Computed values

a free-standing (011) film of 8 cation layers cut from polar orthorhombic (Pca21) HfO2 (polar axis c, 1×2 cell, with 3 × (OH⁻ added on the positive face and H⁺ added on the negative face) per 74 Å² cell) was studied in one-shot HSE06 on r2SCAN+rVV10 orbitals and geometries (remark: not checked against measurements; the bare film is only metastable; it may have no barrier to the lower form; sensitive to the arrangement of H; only metastable), where its ionization potential change ΔI compared with the bare slab (bulk valence band top to vacuum level, both faces averaged) equals 0.46 eV. a t-Hf₀.₅Zr₀.₅O₂ (001) slab in vacuum (P42/nmc, 2 cation layers) (Miller indices referred to a 3.6 × 3.6 × 5.2 Å cell, alternating Hf and Zr planes, 2 H₂O adsorbed per 26 Å² cell on each surface) was studied in HSE06 on r2SCAN+rVV10 geometries (remark: not checked against measurements; it may have no barrier to the lower form; the bare film was held to its symmetry; sensitive to the arrangement of H; only metastable), where its ionization potential change ΔI compared with the bare slab (bulk valence band top to vacuum level, both faces averaged) equals -1.80 eV.